crystal	space group	theory	formation energy [eV per atom]
L11 PdPt	-	AM05	-0.04
PtTi2V	P4/mmm, no. 123	MACE-MPA-0 (machine-learned potential)	-0.52
Al4Cu5Hf	P4/mmm, no. 123	vdW-DF2	-0.16
HfPtSe3Te	P3m1	HSE06+D3(BJ)	-0.97